Calculated properties

compound & case & functional & remark & E$_{bind}$ (> 0 if bound) relative to interstitial H 5.0 Å into amorphous InGaZnO$_4$, E$_F$ at mid-gap (a-InGaZnO$_4$) [eV] \\
\hline
O vacancy with added H near the amorphous SiO$_2$/amorphous InGaZnO$_4$ interface (model 2) & 6.6 Å deep in a-InGaZnO$_4$, measured from interface 1 & DFT-HSE06 & one site in one model; a nearby site is lower; a lower state of another sort isn't counted; a lower structure may be missing; the passivant doesn't stay bonded at the defect; binding against interstitial H probably comes from the glass's unlike sites, not an attraction; includes a wider rearrangement of the stack; its depth differs with its charge; not checked against measurements & 1.90 \\